Computed values

- monoclinic ZnCr2(PO4)2 (C2/c): HSE calculated Eg (direct) 3.54 eV
- triclinic ordered Ge0.4375Si0.5625 (P1): HSE calculated Eg (direct) 1.20 eV, calculated band gap with SOC 1.01 eV
- BiPdO3 (P21/m): HSE calculated Eg (direct) 1.43 eV, calculated band gap with SOC 1.36 eV, calculated smallest direct gap including spin–orbit coupling (SOC) 1.37 eV
- monoclinic Rb2UBr4Cl2 (C2/m): r²SCAN+U calculated Eg (direct) 1.83 eV, calculated band gap with SOC 1.47 eV